DFT results

* a free-standing (001) film of 6 cation layers cut from polar orthorhombic (Pca21) Hf0.5Zr0.5O2, polar axis c, Hf and Zr in alternate planes, with 2 × (O replaced by 2 F) on each face per 26 Å² cell, faces named by its polarization as cut: r2SCAN+rVV10 (remark: not checked against measurements; the film left that phase as it relaxed, and what it became depends on the search) mean cation Bader charge in cation layer 1 (counted from the polarization's positive face) 2.77 e, mean cation Bader charge in cation layer 2 (counted from the polarization's positive face) 2.66 e, mean cation Bader charge in cation layer 3 (counted from the polarization's positive face) 2.66 e, mean cation Bader charge in cation layer 4 (counted from the polarization's positive face) 2.66 e, mean cation Bader charge in cation layer 5 (counted from the polarization's positive face) 2.66 e, mean cation Bader charge in cation layer 6 (counted from the polarization's positive face) 2.77 e
* a free-standing (211) film of 3 cation layers cut from antipolar orthorhombic (Pbca) HfO2, indexed on a 10.0 × 5.2 × 5.0 Å cell, bare: r2SCAN+rVV10 (remark: not checked against measurements) mean cation Bader charge in cation layer 1 (counted from the surface, mean of both faces) 2.63 e, mean cation Bader charge in cation layer 2 (counted from the surface, mean of both faces) 2.66 e
* free-standing ZrO2 slab (parent phase: polar orthorhombic Pca21, orientation: (101), cation layers: 8), polar axis c, 1×2 cell, with 3 × (OH⁻ added on the positive face and H⁺ added on the negative face) per 74 Å² cell: r2SCAN+rVV10 (remark: not checked against measurements) mean cation Bader charge in cation layer 1 (counted from the polarization's positive face) 2.63 e, mean cation Bader charge in cation layer 2 (counted from the polarization's positive face) 2.66 e, mean cation Bader charge in cation layer 3 (counted from the polarization's positive face) 2.68 e, mean cation Bader charge in cation layer 4 (counted from the polarization's positive face) 2.68 e, mean cation Bader charge in cation layer 5 (counted from the polarization's positive face) 2.68 e, mean cation Bader charge in cation layer 6 (counted from the polarization's positive face) 2.67 e